| formula | system | functional | remark | shortest nonbonded distance from adsorbate Mg to surface Cl [Å] |
|---|---|---|---|---|
| MgCp2 adsorbed on Si0.5Ge0.5(100)-(2×1), with one Cl on each dimer atom | molecular adsorption, coverage 0.82 nm⁻² | r²SCAN+rVV10 | one random arrangement of the alloy; at best metastable, as a reacted form is lower in r2SCAN+rVV10 | 3.94 |